When a neutral Al atom on Si's site in clean Si(001)-2×1, calculated in a cell of four dimers (1.18 nm² cell) is calculated with r2SCAN+rVV10, the bond-averaged d(Al–host) for Al in the surface atomic layer is 2.41 Å, the ⟨d(Al–host)⟩ for Al in atomic layer 2 is 2.45 Å, the mean length of the Al atom's bonds to the host (in the third atomic layer (between the dimer rows)) is 2.44 Å, the mean length of the Al atom's bonds to the host (in the third atomic layer (under a dimer row)) is 2.66 Å, the mean length of the Al atom's bonds to the host (in the fourth atomic layer (between the dimer rows)) is 2.44 Å and the mean length of the Al atom's bonds to the host (in the fourth atomic layer (under a dimer row)) is 2.46 Å.
We ran r2SCAN+rVV10 on a neutral Al atom on Ga's site in GaN(000-1) surface with hydrogen adatoms (H on 3 of every 4 surface atoms, 1.05 nm² slab cell) and found that its ⟨d(Al–host)⟩ for Al in atomic layer 2 is 1.89 Å, its mean length of the Al atom's bonds to the host (in the fourth atomic layer) is 1.89 Å and its mean Al-host bond distance (Al in the 6th atomic layer) is 1.89 Å.